Simulation summary

According to r2SCAN+rVV10, Bi_Sn in NaSnP (P63mc) (1 in every 8 substituted) has a substitution energy E_sub of 1.09 eV.
At the SevenNet-l3i5 (machine-learned potential) level, Pb substituting for Hg (8-fold site) in Li4MgHg2Ge (R3m) (1 in 8) shows a substitution energy E_sub of 0.34 eV.